DFT results

compound, system, method, remark, "energy of the transition state less that on the clean surface, both relative to the gas [eV]"
the reaction HF* → F* + H* on Ru(0001) precovered with 11.8 F per nm², 1.02 nm² cell, RPBE//rev-vdW-DF2, it binds differently on the clean surface, 1.09